First-principles data

With r²SCAN, we obtain for Sr$_{3}$YCoO$_{6}$ (R-3c, rhombohedral) a mass density of 5.59 g/cc and a cohesive energy E$_{c}$ of 5.71 eV per atom.
When ZrNi (Cmcm) is measured, the cohesive energy is 5.88 eV per atom (B33 (CrB type)). Calculations on B33 ZrNi (Cmcm) with r²SCAN yield a mass density of 7.52 g/cc, a formation energy ΔE$_{cp}$ relative to the most competing phases of -68 meV per atom, a cohesive energy E$_{c}$ of 5.63 eV per atom and a density of states at the Fermi level of 0.49 per eV per atom.
Calculations on Cd$_{3}$(OH)$_{6}$·2H$_{2}$O (C2/m, monoclinic) with r²SCAN+rVV10 yield a mass density of 4.20 g/cc, a formation energy ΔE$_{cp}$ relative to the most competing phases of 6 meV per atom and a cohesive energy E$_{c}$ of 3.54 eV per atom.
With PBE, we obtain for NbCuGa$_{2}$ (P4/mmm, tetragonal) a mass density of 8.16 g/cc, a formation energy ΔE$_{cp}$ relative to the most competing phases of -25 meV per atom, a cohesive energy E$_{c}$ of 4.22 eV per atom and a density of states at the Fermi level of 0.23 per eV per atom.
With r²SCAN, we obtain for Cs$_{4}$Mo$_{3}$O$_{10}$(OH)$_{2}$ (Fdd2, orthorhombic) a mass density of 3.74 g/cc, a formation energy ΔE$_{cp}$ relative to the most competing phases of 35 meV per atom and a cohesive energy E$_{c}$ of 4.84 eV per atom.
Calculations on BaLaIr$_{4}$ (F-43m, cubic) with PBE yield a mass density of 14.55 g/cc, a formation energy ΔE$_{cp}$ relative to the most competing phases of -10 meV per atom, a cohesive energy E$_{c}$ of 6.29 eV per atom and a density of states at the Fermi level of 1.33 per eV per atom.
Calculations on cesium hexafluoroaurate (F-43m, cubic) with r²SCAN yield a mass density of 3.89 g/cc, a formation energy ΔE$_{cp}$ relative to the most competing phases of 31 meV per atom and a cohesive energy E$_{c}$ of 2.82 eV per atom.
With r²SCAN, we obtain for HfPd$_{2}$Au (I4/mmm, tetragonal) a mass density of 14.82 g/cc, a formation energy ΔE$_{cp}$ relative to the most competing phases of 3 meV per atom, a cohesive energy E$_{c}$ of 5.26 eV per atom and a density of states at the Fermi level of 0.30 per eV per atom.
Calculations on RuTeS (P213) with r²SCAN+rVV10 yield a mass density of 7.88 g/cc, a formation energy ΔE$_{cp}$ relative to the most competing phases of 64 meV per atom and a cohesive energy E$_{c}$ of 4.60 eV per atom.
Calculations on HfPd (Pmma, orthorhombic) with r²SCAN+rVV10 yield a mass density of 13.19 g/cc, a formation energy ΔE$_{cp}$ relative to the most competing phases of 62 meV per atom, a cohesive energy E$_{c}$ of 6.19 eV per atom and a density of states at the Fermi level of 0.77 per eV per atom.
Calculations on TbTh$_{2}$Al$_{6}$ (P6/mmm, hexagonal) with r²SCAN yield a mass density of 6.45 g/cc and a density of states at the Fermi level of 0.438 per eV per atom.
With r²SCAN, we obtain for HfZnPN (R-3m, rhombohedral) a mass density of 8.07 g/cc, a formation energy ΔE$_{cp}$ relative to the most competing phases of 40 meV per atom and a cohesive energy E$_{c}$ of 5.08 eV per atom.
With r²SCAN+rVV10, we obtain for Ba$_{4}$CuGaSi$_{2}$ (Amm2, orthorhombic) a mass density of 4.83 g/cc, a formation energy ΔE$_{cp}$ relative to the most competing phases of 58 meV per atom, a cohesive energy E$_{c}$ of 3.61 eV per atom and a density of states at the Fermi level of 0.41 per eV per atom.
In the lab, AgScSe2 (orthorhombic, AgErSe2 type, P212121) shows a density of 5.33 g/cm³ (X-ray density). Calculations on AgScSe$_{2}$ (R-3m, rhombohedral) with r²SCAN+rVV10 yield a mass density of 5.95 g/cc and a cohesive energy E$_{c}$ of 4.44 eV per atom.
With r²SCAN+rVV10, we obtain for Sc$_{2}$SnSe$_{4}$ (Pnma, orthorhombic) a mass density of 5.14 g/cc, a formation energy ΔE$_{cp}$ relative to the most competing phases of 33 meV per atom and a cohesive energy E$_{c}$ of 4.76 eV per atom.
As measured, HfSiO4 (I41/amd) has a density of 6.97 g/cm³ (hafnon, calculated from X-ray cell, synthetic). Calculations on hafnon (hafnium orthosilicate) with r²SCAN yield a mass density of 6.97 g/cc and a formation energy ΔE$_{cp}$ relative to the most competing phases of -41 meV per atom.